When MnSSe (#10) is calculated with r²SCAN, the magnetic moment is 1.00 μB per atom.

We ran r²SCAN on CrMoN<sub>4</sub>W<sub>2</sub> (#164) (superlattice with 1/1 periodicity) (remark: doubtful) and found that its density of states within about 0.4 eV of the Fermi energy is 0.452 states/eV per atom.

We ran MACE-MPA-0 (machine-learned potential) on AgCuS<sub>4</sub>Ta<sub>2</sub> (#156) (superlattice with 2/2 periodicity) and found that its ΔE<sub>f</sub> is -0.75 eV per atom.

When rock-salt BaTe (Fm-3m) is calculated with GGA-PBE, the theoretical band gap is 1.56 eV.

When a sheet of InGaTe2 (two layers, parallel, Te over Te) is calculated with r²SCAN+D4 (remark: doubtful), the electron affinity (EA) is 3.83 eV.

When PtRuNi2Ge4 (Pm) is calculated with PET-OMat-S (machine-learned potential), the average volume per atom is 15.0 Å3/atom.

When 4H-zinc selenide is calculated with GGA-PBE, the theoretical band gap is 1.17 eV. As measured, ZnSe (F-43m) has a band gap of 2.7 eV (bulk).

We ran LDA on Al<sub>2</sub>GeSiY<sub>2</sub> (#38) (superlattice with 1/1 periodicity) and found that its average volume per atom is 18.9 Å3/atom.

When WMoCSi (P3m1) is calculated with PET-OMat-S (machine-learned potential), the average volume per atom is 12.6 Å3/atom.

When a sheet of GaSe (gallium selenide) is calculated with PBE+D3(BJ), the theoretical band gap is 2.06 eV.

When Cd<sub>3</sub>S<sub>2</sub>Te<sub>2</sub>Zn (#6) is calculated with GGA-PBE, the theoretical band gap is 0.22 eV.

We ran GGA-PBE on Li2BrCl (R-3m) (2 + 2 superlattice) and found that its average volume per atom is 19.0 Å3/atom.